DFT results

* Ir3RhSr2 (space group R-3m, No. 166), point defect V_Ir^{×}, 24-atom cell, μ_i = μ_i(pure element): vdW-DF3-opt1 (remark: doubtful: it includes the strain energy of another functional's geometry) formation energy 1.4 eV
* KO3Ru (space group R-3m, No. 166): r2SCAN density of states within about 0.4 eV of the Fermi level 0.374 states/eV per atom
* (10-10)-oriented F2HLi surface (space group R-3m, No. 166), 5.2 Å thick layer: r2SCAN calculated band gap 7.1 eV
* AgCo2Sc5 (space group Fmmm, No. 69), point defect Ag_Co^{×}, 32-atom cell, μ_i = μ_i(pure element): SevenNet-0 (machine-learned potential) formation energy 0.5 eV
* Lu4As2SbBi (space group P2/m): PBEsol volume 25 Å³/atom
* NiIn2 (space group Fddd), (100) surface, 7.9 Å film: r²SCAN+rVV10 surface energy 1.0 J/m2
* Br2CY2 (space group R-3m, No. 166), 2D form, 2 layers thick: r²SCAN+D3(BJ)-ATM ionization potential 5.9 eV
* CrRh2 (space group P-62m, No. 189): PBEsol volume 13 Å³/atom